Q: What does DD-PBE0 on HSE06 geometries give for Fe in an interstitial position (Fe_{i}) in wurtzite GaN (space group P6_3mc) (charge +2, spin 2, about Cs symmetry, nucleus: N with 4 Ga at 1.97 to 2.00 Å, 2.45 Å from the atom with the most spin, mean of 2 alike)?
A: The ¹⁴N Fermi contact hyperfine constant is 4.28 MHz, the b(¹⁴N) in A∥ = a + 2b is 0.85 MHz, the ¹⁴N nuclear quadrupole coupling constant is -0.59 MHz and the N↑ − N↓ in the atom's Voronoi cell is 0.050 electrons.

Q: What does PBEsol on HSE06 geometries give for H in an interstitial position adjacent to O in an interstitial position (H_{i}–O_{i}) in β-Si3N4 (charge 0, spin 1/2, about C1 symmetry, nucleus: N with 3 Si at 1.74 Å, 2.53 Å from the atom with the most spin) (remark: this charge is never the stable one)?
A: The ¹⁴N Fermi contact hyperfine constant is 2.10 MHz, the b(¹⁴N) in A∥ = a + 2b is 3.93 MHz, the ¹⁴N nuclear quadrupole coupling constant is -2.06 MHz and the N↑ − N↓ in the atom's Voronoi cell is 0.071 electrons.

Q: What does r2SCAN on HSE06 geometries give for Al on N's site in wurtzite AlN (space group P63mc) (charge 0, spin 1, about C3v symmetry, nucleus: N with 4 Al at 1.87 to 1.92 Å, 3.17 Å from the atom with the most spin, mean of 6 alike) (remark: in a test radical the isotropic part was over 25% off the all-electron value)?
A: The ¹⁴N Fermi contact hyperfine constant is 9.79 MHz and the b(¹⁴N) in A∥ = a + 2b is 1.63 MHz.

Task: estimate the HSE result for a vacancy of N in Si2N2O (space group Cmc21) (charge -2, spin 1/2, about C1 symmetry, nucleus: N with 3 Si at 1.68 to 1.88 Å, 1.88 Å from the atom with the most spin).
Answer: ¹⁴N Fermi contact hyperfine constant 39.7 MHz, b(¹⁴N) in A∥ = a + 2b 1.72 MHz, ¹⁴N nuclear quadrupole coupling constant -1.93 MHz, asymmetry parameter η 0.40, N↑ − N↓ in the atom's Voronoi cell 0.050 electrons and l = 0 projected spin population in the atom's PAW sphere 0.012 electrons